First-principles data

According to PBEsol ΔSCF on HSE06 geometries, an In atom (bonded to 4 O at 2.02 to 2.19 Å and 1 N at 2.28 Å; bonded to the added N; 0.1 Å into the amorphous InGaZnO4 from the interface) at an O vacancy with added N (charge +1; 0.3 Å into the amorphous InGaZnO4 from the interface) in a stack of SiO₂ on InGaZnO₄ (both amorphous) (remark: atoms' shifts narrowly missed their lab check; one small model of the interface; includes a wider rearrangement of the stack) has a defect-induced shift in the In 3d binding energy of the same atom of 0.10 eV, an initial-state term of ΔEB(In 3d) relative to the same atom in the defect-free model of 0.28 eV and a screening part of the defect-induced In 3d core-level shift (same atom, with vs. without the defect) of -0.18 eV.

According to r2SCAN ΔSCF on r2SCAN+rVV10 geometries, an Al atom (in AlCl2; bonded to 2 Cl, and to 3 O of the surface) of the adsorbed product of the step O-H* + AlCl3 → O-AlCl2* + HCl on hydroxylated monoclinic ZrO2(001), with 7.5 bridging OH per nm² (coverage 0.93 per nm²) (remark: not checked against measurements; the product may have lower forms) has an Al 2p3/2 CLS relative to Al coordinated to 3 Cl in an isolated AlCl₃ molecule of -3.46 eV, an initial-state contribution to the Al 2p3/2 core-level shift relative to Al bonded to 3 Cl in gas-phase AlCl₃ of -2.11 eV and an electronic relaxation part of the aluminum 2p3/2 XPS shift, referenced to Al attached to 3 Cl in AlCl₃ vapour of -1.35 eV.

According to DD-PBE0, interstitial oxygen in amorphous indium gallium zinc oxide (In:Ga:Zn = 2:1:2) (where the defect of charge 0 is a peroxide species, first O coordinated to Ga at 1.88 Å and In at 2.24 Å, second to In at 2.19 and 2.24 Å) (remark: a learned potential made the glass; not checked against measurements, and a related check on crystals missed; a single hole may be bound too weakly; one site in one model; includes a lasting rearrangement of the glass; a lower form of another sort isn't counted) has an effective U parameter (correlation energy) of -1.00 eV.

At the HSE06 on r2SCAN geometries level, an O atom (bonded to 1 In, 1 Ga and 2 Zn; to 1 In, 1 Ga and 1 Zn without the defect; 3.24 Å from the defect) at an O vacancy with one H 2.1 Å away (charge -1; as H on metal; the missing O was bonded to 1 Ga and 2 Zn; the metals nearest to the vacant site are Zn at 1.4 Å, Ga at 1.6 Å, Zn at 2.8 Å, Zn at 3.4 Å and Zn at 3.6 Å) in amorphous-phase InGaZnO₄ (remark: such values missed their lab check; a learned potential made the glass; metals trap two of the electrons, and in HSE06 such forms are almost never as stable as charge +1) shows a ¹⁷O NMR quadrupolar coupling parameter C_Q of -2.68 MHz.

According to DD-r2SCAN, the vacancy–phosphorus complex (V_N–P_N) in GaN (μ_tot(q = 0) = 1 μB, μ_tot(q = -1) = 0 μB) has a (0/1-) charge transition level above the VBM of 3.12 eV and a (0/1-) charge transition level below the CBM of 0.57 eV.

At the PW6B95-D3(BJ)//ωB97X-D3(BJ) level, the abstraction reaction IrH(PF₃)₄ + H → Ir(PF₃)₄ + H₂ in the gas phase (remark: the same calculation in ωB97M-V missed its lab check on transition metals' reaction enthalpies; strong spin-orbit coupling is left out) shows a molar reaction enthalpy ΔrH at T = 298 K of -95.4 kJ mol⁻¹.

At the LAK on r2SCAN geometries level, an O atom (bonded to 3 Ga; to 3 Ga and 1 Zn without the defect; 2.56 Å from the defect) at an O vacancy holding one H (charge -1; as H on metal; the missing O was bonded to 1 In, 1 Ga and 1 Zn; nearest metals Ga at 1.7 Å, In at 2.0 Å, Zn at 2.2 Å, Ga at 3.2 Å and Ga at 3.7 Å) in amorphous indium gallium zinc oxide with an atomic ratio of In:Ga:Zn = 1:4:1 (remark: such values missed their lab check; a learned potential made the glass; metals trap two of the electrons, and in HSE06 such forms are almost never as stable as charge +1) shows a ¹⁷O NMR quadrupolar coupling parameter C_Q of 4.03 MHz.

According to TASK on r2SCAN geometries, bulk BP (F-43m) in which C substitutes for 6.25% of the B (N_C = 2.7×10²¹ cm⁻³) (without spin-orbit coupling, periodic arrangement of neutral dopant atoms, undoped bulk r2SCAN cell dimensions) (remark: the same calculation in HSE06 missed its lab check) has an optical mass for the same number of electrons added to the frozen bands of the undoped host of 0.418 m_0 and a ħω_p (unscreened, undoped host in the RBA, equal electron density) of 2.97 eV.

At the HSE06 level, the magnesium–magnesium complex (Mg_Al–Mg_Al) in AlN (most stable configuration of each charge state) (remark: not checked against measurements) shows a relaxation volume of the defect with charge +1, electron chemical potential at the VBM of 11.2 Å³, a relaxation volume of the defect with charge +1, electron chemical potential at the CBM of 18.2 Å³, a strain derivative of the defect formation energy, dE_f/dε, for biaxial tension in the (001) plane, q = +1, EF at the VBM of -176 meV/%, a dE_f/dε for uniaxial stress ∥ [100] (ε > 0 in tension, q = +1, EF = E_VBM, min. over orientations) of -101 meV/% and a strain coefficient of the formation energy (tension positive) for uniaxial loading along [100] with free lateral relaxation, most positive over orientations, charge +1, Fermi level at EV of -32 meV/%.

According to HSE06 on r2SCAN geometries, an O atom (bonded to 3 In; 3.62 Å from the defect) at interstitial H (charge +1; as a hydroxyl; nearest metals Zn at 2.5 Å, Zn at 2.5 Å, In at 2.7 Å, In at 2.7 Å and In at 2.8 Å) in amorphous indium zinc oxide with an atomic In:Zn ratio of 5:1 (remark: such values missed their lab check; a learned potential made the glass) has a ¹⁷O NMR quadrupolar coupling parameter C_Q of 4.70 MHz.

According to r2SCAN, the silicon–magnesium complex (Si_As–Mg_Ga) in GaAs (charge 0, atom: Mg with 3 As at 2.53 to 2.54 Å and 1 Si at 2.76 Å, part of the defect) has a ground-state q_Bader(Mg) of 1.50 e.

At the binary-encounter-Bethe (BEB) theory on G0W0 levels//ωB97X-D3(BJ) level, gaseous BrF2 (name: bromine difluoride) (remark: not checked against measurements) shows a total ionization cross section at an incident electron energy of 200 eV of 5.33 Å², a total ionization cross section at an incident electron energy of 500 eV of 3.38 Å² and a total ionization cross section at an incident electron energy of 1000 eV of 2.11 Å².

According to r2SCAN, an In atom (bonded to 6 O; 3.87 Å from the defect) at two interstitial H from a split H2 (charge 0; as one H on metal and a hydroxyl; the metals nearest to either H are In at 1.8 Å, Ga at 2.6 Å, In at 2.7 Å, In at 2.7 Å and In at 2.8 Å) in amorphous In-Ga oxide (In:Ga = 2:1) (remark: not checked against measurements; a learned potential made the glass; with the core hole its sign may differ) has an initial-state In 1s core-level shift (CLS) from the mean In binding energy in the defect-free film of 0.23 eV and an initial-state In 1s core-level shift (CLS) from the same atom's binding energy in the pristine structure of 0.03 eV.

At the r2SCAN ΔSCF on r2SCAN+rVV10 geometries level, a Cl atom (bonded to Ta; Cl-Ta 2.33 Å; one of 3 alike) of intact adsorbed TaCl5 on clean Ge(100)-p(2×2) with buckled dimers (θ = 0.78 nm⁻²) (remark: not checked against measurements) shows an initial-state part of the Cl 2p3/2 BE shift, referenced to Cl bonded to Ta in gaseous TaCl₅, mean over 5 such atoms of -0.34 eV.

According to r2SCAN+rVV10, a HfSSe (S-Hf-Se from the bottom) on GaSe bilayer with the GaSe layer on AbbA and the HfSSe layer on CaB sites (bottom-up stacking notation, uppercase anions, strained into a commensurate 1×1 cell) (remark: not checked against measurements) has a ΔE_stack (reference: AbbA BcA) of 11.91 meV per unit cell, an interlayer gap Δz between the interfacial atomic planes of 3.238 Å, a change in electrostatic potential from the bottom vacuum to the top vacuum of -47.0 mV, a rigid-layer shear (C) mode frequency of 10.9 cm⁻¹, an interlayer breathing mode of rigid layers of 25.3 cm⁻¹ and an interlayer electron transfer (bottom to top) of -0.47 ×10¹² cm⁻².

At the LC-ωPBE-D3(BJ)/SMD//B3LYP-D4 with no outer waters level, the aqueous conversion of [Sc(C4H3O6)(H2O)4] (distorted capped trigonal prismatic, singlet, ligand bound by 1 alcohol O and 2 carboxyl O, protonated at alcohol O) to [Sc(C4H4O6)(OH)(H2O)3] (octahedral, singlet, ligand bound by 2 carboxyl O, protonated at alcohol O ×2) (balanced by liquid water; ligand, in any protonation state: L-tartrate) (remark: not checked against measurements) shows a standard Gibbs free energy change at 25 °C of 16.2 kJ mol⁻¹.